Q: What does DFT (r2SCAN) give for orthorhombic ZrTi2Al in Amm2?
A: The shortest Ti–Ti distance is 2.82 angstrom, the first-neighbor distance r(Ti–Al) is 2.89 angstrom and the first-neighbor distance r(Zr–Ti) is 2.90 angstrom.

Q: What does DFT (r2SCAN) give for Ni2IrPt2 in R-3m?
A: The first-neighbor distance r(Ni–Ir) is 2.58 angstrom and the first-neighbor distance r(Ni–Pt) is 2.63 angstrom.

Q: What does r2SCAN+rVV10 give for trigonal KYZnCl6 in P-31c?
A: The first-neighbor distance r(Zn–Cl) is 2.47 angstrom, the first-neighbor distance r(Y–Cl) is 2.64 angstrom and the first-neighbor distance r(K–Cl) is 3.08 angstrom.

Task: estimate the r2SCAN+U result for Mg3VO4 in Pm-3m.
Answer: first-neighbor distance r(Mg–O) 2.12 angstrom and first-neighbor distance r(V–O) 2.12 angstrom